Computed values

According to r2SCAN, monazite-type calcium selenate (#14) (at T = 300 K) has a cutoff frequency for 50% of the phonon heat transport of 57 cm⁻¹ and a cutoff frequency for 90% of the phonon heat transport of 210 cm⁻¹. According to r2SCAN, minium (lead tetroxide) (at T = 300 K) has a cutoff frequency for 50% of the phonon heat transport of 28 cm⁻¹ and a cutoff frequency for 90% of the phonon heat transport of 204 cm⁻¹. According to r2SCAN+rVV10, MnGaSe<sub>3</sub> (#36) (at T = 300 K) has a cutoff frequency for 50% of the phonon heat transport of 48 cm⁻¹ and a cutoff frequency for 90% of the phonon heat transport of 96 cm⁻¹. At the r2SCAN level, perovskite strontium hafnium sulfide (#62) (at T = 300 K) shows a cutoff frequency for 50% of the phonon heat transport of 45 cm⁻¹ and a cutoff frequency for 90% of the phonon heat transport of 119 cm⁻¹. At the r2SCAN+rVV10 level, KGdGeS<sub>4</sub> (#4) (at T = 600 K) shows a cutoff frequency for 50% of the phonon heat transport of 32 cm⁻¹ and a cutoff frequency for 90% of the phonon heat transport of 100 cm⁻¹. At the r2SCAN level, alpha-phosphorus(V) nitride (#15) (at T = 600 K) shows a cutoff frequency for 50% of the phonon heat transport of 203 cm⁻¹ and a cutoff frequency for 90% of the phonon heat transport of 635 cm⁻¹. At the r2SCAN level, distrontium titanate (Sr<sub>2</sub>TiO<sub>4</sub>) (#14) (at T = 300 K) shows a cutoff frequency for 50% of the phonon heat transport of 52 cm⁻¹ and a cutoff frequency for 90% of the phonon heat transport of 213 cm⁻¹. At the r2SCAN+U level, Ca<sub>2</sub>CoTeO<sub>6</sub> (#14) (at T = 300 K) shows a cutoff frequency for 50% of the phonon heat transport of 79 cm⁻¹ and a cutoff frequency for 90% of the phonon heat transport of 193 cm⁻¹. At the r2SCAN level, LaY<sub>7</sub>O<sub>12</sub> (#24) (at T = 300 K) shows a cutoff frequency for 50% of the phonon heat transport of 51 cm⁻¹ and a cutoff frequency for 90% of the phonon heat transport of 120 cm⁻¹. According to r2SCAN, magnesium cobalt sulfide (MgCo<sub>2</sub>S<sub>4</sub>) (#227) (at T = 300 K) has a cutoff frequency for 50% of the phonon heat transport of 72 cm⁻¹ and a cutoff frequency for 90% of the phonon heat transport of 204 cm⁻¹. According to r2SCAN, Ca<sub>2</sub>VO<sub>4</sub>Cl (#57) (at T = 600 K) has a cutoff frequency for 50% of the phonon heat transport of 77 cm⁻¹ and a cutoff frequency for 90% of the phonon heat transport of 409 cm⁻¹. According to r2SCAN+rVV10, RhPS4 (P-1) (at 600 K) has a cutoff frequency for 50% of the phonon heat transport of 49 cm⁻¹ and a cutoff frequency for 90% of the phonon heat transport of 163 cm⁻¹. According to r2SCAN, Ca3Ta2O8 (C2/c) (at 300 K) has a cutoff frequency for 50% of the phonon heat transport of 50 cm⁻¹ and a cutoff frequency for 90% of the phonon heat transport of 314 cm⁻¹. At the r2SCAN+rVV10 level, GaAl<sub>2</sub>Sb<sub>3</sub> (#9) (at T = 300 K) shows a cutoff frequency for 50% of the phonon heat transport of 35 cm⁻¹ and a cutoff frequency for 90% of the phonon heat transport of 81 cm⁻¹. At the r2SCAN+U level, MgFeSn<sub>2</sub>O<sub>6</sub> (#1) (at T = 600 K) shows a cutoff frequency for 50% of the phonon heat transport of 65 cm⁻¹ and a cutoff frequency for 90% of the phonon heat transport of 175 cm⁻¹. At the r2SCAN+rVV10 level, BaAu<sub>2</sub>SiSe<sub>4</sub> (#23) (at T = 300 K) shows a cutoff frequency for 50% of the phonon heat transport of 26 cm⁻¹ and a cutoff frequency for 90% of the phonon heat transport of 71 cm⁻¹.